| crystal | space group | functional | theoretical VBM–CBM gap [eV] |
|---|---|---|---|
| GeSi2N4 | Pm | mBJ | 4.65 |